Simulation summary

Crystal & Symmetry & System & Theory & Result \\
\hline
InB3NP3 & Pm & - & SOGGA & reflectance R at λ = 589 nm 37.93 %; refractive index at a wavelength of 193 nm 1.552; imaginary refractive index (193 nm) 2.275 \\
In3Al3PSb5 & Pmm2, No. 25 & - & DFT (PBEsol) & reflectance R at λ = 589 nm 72.47 %; refractive index at a wavelength of 589 nm 3.296; imaginary refractive index (193 nm) 2.336 \\
VBBiO & P4/nmm, No. 129 & - & r2SCAN meta-GGA & reflectance R at λ = 589 nm 61.41 %; refractive index at a wavelength of 589 nm 3.765; imaginary refractive index (589 nm) 4.040; refractive index at a wavelength of 193 nm 0.695; imaginary refractive index (193 nm) 1.802 \\
HfAg5 & P4/mmm, No. 123 & - & DFT (PBEsol) & reflectance R at λ = 589 nm 76.48 %; refractive index at a wavelength of 589 nm 1.175; imaginary refractive index (193 nm) 1.521 \\
La7YO12 & Pm & - & HSE06+BSE & reflectance R at λ = 589 nm 13.39 %; refractive index at a wavelength of 589 nm 2.154 \\
Nb3Au5 & P4/mmm & - & r2SCAN meta-GGA & reflectance R at λ = 589 nm 53.37 %; refractive index at a wavelength of 589 nm 3.711; imaginary refractive index (589 nm) 3.105; refractive index at a wavelength of 193 nm 1.531; imaginary refractive index (193 nm) 2.257 \\
Ba2Sc2Sn2O & I4/mmm, No. 139 & constrained to the Ba2Y2Sn2O lattice & OFR2 & reflectance R at λ = 589 nm 40.06 %; refractive index at a wavelength of 589 nm 3.078; imaginary refractive index (589 nm) 1.977; refractive index at a wavelength of 193 nm 1.036; imaginary refractive index (193 nm) 1.325 \\
Ba4PbSeI2 & P2/m & -1.5% biaxial strain in the (001) plane & r2SCAN meta-GGA & reflectance R at λ = 589 nm 23.58 %; refractive index at a wavelength of 589 nm 2.496; imaginary refractive index (589 nm) 0.918; refractive index at a wavelength of 193 nm 1.751; imaginary refractive index (193 nm) 1.392 \\